Simulation summary

We ran DFT-r2SCAN on ThBeO$_{3}$ in Pm$\bar{3}$m, no. 221 and found that its formation enthalpy is -3.31 eV per atom.

When Hg$_{3}$Y$_{2}$Na$_{2}$ in I4/mmm, no. 139 is calculated with r2SCAN+rVV10, the compression modulus is 19 GPa.

When Cu$_{2}$BaSi(001) in Pmmn, no. 59 is calculated with DFT-r2SCAN, the WF is 2.00 eV.

We ran r2SCAN+rVV10 on InAsO4 in Cmcm and found that its conduction-band effective mass is 0.31 m₀.

When Nb$_{2}$InSrO$_{6}$ in Fm$\bar{3}$m, no. 225 is calculated with DFT-r2SCAN, the density is 6.10 g/cc, the energy above the lowest-energy combination of other phases is 155 meV per atom, the cohesive energy per atom is 6.07 eV per atom and the Fermi-level density of states is 0.19 per eV per atom.

We ran r2SCAN+rVV10 on MoWBiKO$_{8}$ in C2, no. 5 and found that its V/N is 14.2 Å3/atom.

We ran r2SCAN+rVV10 on Sr2CaO3 in Fddd and found that its V/N is 15.8 Å3/atom.

We ran DFT-r2SCAN on Os4ZnAl6Si in P1 and found that its magnetic moment is 0.00 Bohr magnetons per atom.

We ran DFT-r2SCAN on AlHg$_{2}$Ti$_{4}$N$_{2}$ in R3m, no. 160 and found that its formation enthalpy is -1.05 eV per atom.

We ran DFT-r2SCAN on sodium digermanate(001) in P2$_{1}$/c, no. 14 and found that its ionization energy is 5.42 eV.

We ran r2SCAN+rVV10 on Sc$_{2}$SbTe in P6$_{3}$/mmc, no. 194 and found that its shear modulus is 43 GPa and its Young's modulus E is 107 GPa.

When Zr15WO9N16 in R3 is calculated with DFT-PBEsol, the magnetic moment is 0.00 Bohr magnetons per atom.

We ran DFT-r2SCAN on VZrSrGeO(001) in P4/nmm, no. 129 and found that its surface energy per unit area is 0.51 J m-2.

When Co$_{15}$Hf$_{8}$Sc$_{9}$ in Fm$\bar{3}$m, no. 225 is calculated with DFT-r2SCAN, the V/N is 16.1 Å3/atom.

We ran DFT-r2SCAN on Zr$_{5}$ThC$_{4}$N$_{2}$ in P2$_{1}$/m, no. 11 and found that its shear modulus is 135 GPa and its Young's modulus E is 329 GPa.

When Cu$_{2}$SrO$_{2}$ in I4$_{1}$/amd, no. 141 is calculated with DFT-r2SCAN, the electron density-of-states effective mass is 0.46 m₀, the m*$_{DOS}$,h is 3.44 m₀, the average hole effective mass (r2SCAN) is 1.88 m₀, the closest approach in energy of the next band to the lowest conduction band in the vicinity of the CBM is 0.00 eV, the minimum directional electron effective mass is 0.46 m₀ and the heaviest principal electron mass is 0.55 m₀.

When Ca$_{3}$NaSiS$_{3}$ in I$\bar{4}$3m, no. 217 is calculated with DFT-HSE06, the calculated E$_{g}$ (direct) is 2.60 eV.

We ran DFT-HSE06 on In$_{4}$N$_{3}$F$_{3}$ in I2$_{1}$3, no. 199 and found that its calculated band gap is 1.59 eV.

When La$_{3}$BaSbTe$_{3}$ in P4/mmm, no. 123 is calculated with r2SCAN+rVV10, the γ (most stable face and termination) is 0.44 J m-2 and the work function Φ for the most stable facet and termination is 1.98 eV.

We ran r2SCAN+D4 on LiB18N18 in P3m1 (no spin) and found that its density is 2.31 g/cc and its Fermi-level density of states is 0.12 per eV per atom.

When β-Y2Si2O7 in C2/m is calculated with an optimally tuned hybrid with spin-orbit coupling, the calculated band gap is 8.11 eV.

When MoTh$_{3}$Ba$_{3}$Sb$_{2}$(11$\bar{2}$1) in P$\bar{6}$2m, no. 189 is calculated with DFT-PBEsol, the surface energy per unit area is 0.67 J m-2.

When Ba16CuAl6NbSb8S40 in P1 is calculated with HSEsol, the calculated band gap is 1.48 eV.

When ZnNiP2S6 in P21 is calculated with r2SCAN+rVV10, the layer exfoliation energy is 17.4 meV Å⁻².

When InTi$_{2}$N MAX phase is calculated with DFT-r2SCAN, the minimum anti-site pair energy is 3.62 eV.

When MoNb$_{3}$TmS$_{8}$ in P6$_{3}$/mmc, no. 194 is calculated with DFT-r2SCAN, the V/N is 19.5 Å3/atom.

When Ti4GeSi7 in I212121 is calculated with DFT-r2SCAN, the density is 4.49 g/cc, the energy above the lowest-energy combination of other phases is 45 meV per atom, the cohesive energy per atom is 5.11 eV per atom and the Fermi-level density of states is 0.36 per eV per atom.

We ran r2SCAN+rVV10 on In2O3 in Pna21 and found that its density is 6.90 g/cc, its energy above the lowest-energy combination of other phases is 86 meV per atom and its cohesive energy per atom is 4.59 eV per atom. Experiment gives In2O3 (Ia-3) a density of 7.2 g/cm³ and a cohesive energy of 4.46 eV per atom (heats of formation).

We ran r2SCAN+U+rVV10 on ScCu$_{3}$O$_{6}$ in C2/m, no. 12 and found that its compression modulus is 100 GPa.

We ran DFT-r2SCAN on the (10-1) surface of SrLaMgTaO6 in Pc and found that its surface energy per unit area is 1.43 J m-2.

We ran DFT-HSE06 on ordered Ge$_{0.125}$Si$_{0.875}$ in Pmn2$_{1}$, no. 31 and found that its formation enthalpy is 0.02 eV per atom.

We ran HSE06 with spin-orbit coupling on AuTaO3 in C2/m and found that its HSE06 direct–fundamental gap difference including SOC is 0.00 eV and its spin–orbit lowering of the HSE06 gap E$_{g}$ is 0.16 eV.